DFT results

PET-OMat-S (machine-learned potential) run on MoTi4 (space group I4/m, no. 87), +1.5% [100] uniaxial strain finished: strain energy = 0.990 meV/atom, uniaxial stress (tension positive) = 1.278 GPa
DFT-PBEsol run on SnMg2SiN4 (space group I-4, no. 82), under uniaxial strain of +2% in the [001] direction, other dimensions fixed finished: mean NN distance = 1.896 Å, minimum distance from Mg to its nearest neighbors = 2.090 Å, longest Mg bond length in the first coordination shell = 2.128 Å
SevenNet-l3i5 (machine-learned potential) run on Ga2SrAs2 (space group R-3m, no. 166) finished: G_H = 23.33 GPa, aggregate Young's modulus Y (VRH) = 59.77 GPa, C11 = 81.54 GPa, C12 = 26.72 GPa, C13 = 29.48 GPa, C33 = 74.51 GPa
DFT-PBEsol run on Zn2SrK2S4 (space group C2/m, no. 12) finished: direction-averaged hole mass m_h (harmonic mean) = 0.874 m0, G_H = 14.47 GPa, aggregate Young's modulus Y (VRH) = 36.39 GPa, Hill-averaged Poisson ratio = 0.257, polycrystalline longitudinal sound velocity = 3.742 km/s
Stillinger-Weber (force field) run on Zn4Hg3CdS8 (space group P3m1, no. 156) finished: average volume per atom = 22.3 Å^3/atom
SevenNet-l3i5 (machine-learned potential) run on AuAg7Ca2P4 (space group Pm, no. 6), +2.4% (001) biaxial strain, out-of-plane dimension fixed finished: strain energy = 10.60 meV/atom, ⟨σ_∥⟩ (tension positive) = 3.464 GPa
DFT (LDA) run on HfTi2PtSe8 (space group P2/m), +1.2% shear strain between [100] and [010] finished: density of states within about 0.4 eV of the Fermi energy = 0.367 states/eV per atom
DFT-PBEsol run on AlInScMg (space group Pmmm, no. 47) finished: ΔE_f = -0.37 eV/atom
DFT-PBEsol run on WNi7 (space group Fm-3m), +2.4% uniaxial strain along [111], other dimensions held finished: density of states within about 0.2 eV of the Fermi energy = 1.136 states/eV per atom, spin polarisation near the Fermi level = -21.08 %, strain energy = 8.214 meV/atom, uniaxial stress (tension positive) = 9.646 GPa
RPA@r2SCAN run on PbRhZrLi (space group F-43m, no. 216) finished: ΔE_f = -0.59 eV/atom
DFT-PBEsol run on MgMoN2 (space group P63mc) (remark: doubtful: the gap is so narrow that the bands may be crossed or inverted) finished: calculated minimum direct band gap = 1.241 eV
r2SCAN+rVV10 run on VNi2Al (space group P4/mmm), -2% biaxial strain in the (001) plane finished: average volume per atom = 11.5 Å^3/atom
DFT-r2SCAN run on wurtz-stannite ZnCu2SiS4 finished: longest Si bond length in the first coordination shell = 2.150 Å
DFT-r2SCAN run on Al5P2AsSb2 (space group I-4m2, no. 119) finished: average volume per atom = 24.3 Å^3/atom
DFT-r2SCAN run on ordered Ta0.5Nb0.5Rh3 (space group P4/mmm, no. 123) finished: cell length a = 5.470 Å, unit cell dimension c = 3.871 Å, theoretical density = 12.78 g/cm3, mean NN distance = 2.735 Å, minimum distance from Rh to its nearest neighbors = 2.734 Å, longest Rh bond length in the first coordination shell = 2.736 Å
DFT-r2SCAN run on Ni3CoPtFe5 (space group P4mm, no. 99), +1.6% (001) biaxial strain finished: magnetic moment = 1.94 μB/atom